First-principles data

At the HSE06 level, the (100) surface of AgCd<sub>2</sub>AlS<sub>4</sub> (#121) (film thickness 5.7 Å) shows an ionization potential of 6.8 eV.
Experiment gives CdS (P63mc) an ionisation energy of 7.21 eV. According to r²SCAN, the (11-20) surface of cadmium monosulfide (#160) (film thickness 8.2 Å) has an ionization potential of 6.4 eV.
At the LDA level, the (100) surface of ordered InP<sub>0.6</sub>Sb<sub>0.4</sub> (#5) (film thickness 14.5 Å) shows an ionization potential of 4.4 eV.
At the PBEsol level, the (110) surface of NiVO<sub>4</sub> (#15) (film thickness 9.0 Å) (remark: doubtful) shows an ionization potential of 7.4 eV.